Computed values

We ran PBEsol on a neutral Ru vacancy in Sc4RuIr3 [I4/mmm] (32-atom cell, from the pure elements) and found that its energy of formation is 1.35 eV.